According to r²SCAN on r²SCAN+rVV10 geometries, a C atom (in C6H6, which has no bond to the surface; bonded to H and 2 C; one of 6 alike) of reacted Mo(C6H6)2 (split into C6H6Mo (on Mo and O) and C6H6 (with no bond to the surface)) on Mo(110), with half a layer of O in threefold hollows (2×1) (coverage 0.89 per nm²) (remark: other products may be lower) has an atoms-in-molecules (AIM) charge on C in the ground state of -0.12 e and a CLS_max − CLS_min for C 1s over like atoms (initial state) of 0.07 eV.
According to r²SCAN on r²SCAN+rVV10 geometries, a C atom (bonded to 2 H, O and C) of intact adsorbed EtOH on bare TiN (100) substrate (coverage 0.86 per nm²) has an atoms-in-molecules (AIM) charge on C in the ground state of 0.49 e.
According to r²SCAN on r²SCAN+rVV10 geometries, a C atom (in C5H5Ru; bonded to H, 2 C and Ru; one of 5 alike) of the adsorbed product of the step Si-H* + RuCp2 → Si-Ru(C5H5)* + CpH on silicon (100) surface in the 2×1 reconstruction with one hydrogen atom bonded to each dimer atom (coverage 0.85 per nm²) (remark: the product may have lower forms; less sure, as electrons probably drifted into a level that the hole pulls down) has a Q_Bader of C (final state, incl. core-hole charge) of -1.20 e and a Bader electron gain ΔN of the adsorbate in response to core ionization (overestimates the transferred charge) of 0.54.
According to r²SCAN on r²SCAN+rVV10 geometries, a C atom (in CH3; bonded to 3 H, and to In of the surface) of reacted AlMe3 (split into C2H6Al (on O and Zn) and CH3 (on In)) on bare amorphous InGaZnO4 (coverage 0.86 per nm²) (remark: one small patch, and a learned potential made the glass; other products may be lower) has an atoms-in-molecules (AIM) charge on C in the ground state of -0.39 e, a Q_Bader of C (final state, incl. core-hole charge) of -1.21 e and a Bader electron gain ΔN of the adsorbate in response to core ionization (overestimates the transferred charge) of 0.44.
At the r²SCAN on r²SCAN+rVV10 geometries level, a C atom (bonded to 3 H and C; one of 6 alike) of gaseous tris(acetylacetonato)aluminium (Al(acac)3) (isolated molecule) shows an atoms-in-molecules (AIM) charge on C in the ground state of 0.00 e and a Q_Bader of C (final state, incl. core-hole charge) of -1.14 e.
According to r²SCAN on r²SCAN+rVV10 geometries, a C atom (bonded to 3 H and N; C-N 1.47 Å; one of 5 alike) of intact adsorbed ZrCp(NMe2)3 on clean (0001)-oriented α-Al2O3 surface (coverage 0.73 per nm²) (remark: partly dissociated, with a bond stretched by over 18%; at best metastable, as a reacted form is lower) has an atoms-in-molecules (AIM) charge on C in the ground state of 0.30 e, a Q_Bader of C (final state, incl. core-hole charge) of -0.80 e, a Bader electron gain ΔN of the adsorbate in response to core ionization (overestimates the transferred charge) of 0.12 and a CLS_max − CLS_min for C 1s over like atoms (initial state) of 0.32 eV.
According to r²SCAN on r²SCAN+rVV10 geometries, a C atom (bonded to 2 H and 2 C) of intact adsorbed (3-aminopropyl)triethoxysilane on hydroxylated (-111) face of monoclinic-phase HfO2 bearing 2.3 terminal and 2.3 bridging OH groups per square nanometer (coverage 0.76 per nm²) (remark: partly dissociated, with a bond stretched by over 18%; a bond of the surface opens) has an atoms-in-molecules (AIM) charge on C in the ground state of 0.03 e, a Q_Bader of C (final state, incl. core-hole charge) of -1.06 e and a Bader electron gain ΔN of the adsorbate in response to core ionization (overestimates the transferred charge) of 0.12.
According to r²SCAN on r²SCAN+rVV10 geometries, a C atom (bonded to 3 H and C) of intact adsorbed Pt(MeCp)Me3 on bare NiSi(010), in the setting Pnma, whose b is the shortest axis (coverage 0.89 per nm²) (remark: the thin slab distorts; the surface is metastable, as it has a lower form; partly dissociated, with a bond stretched by over 18%; at best metastable, as a reacted form is lower) has an atoms-in-molecules (AIM) charge on C in the ground state of 0.01 e.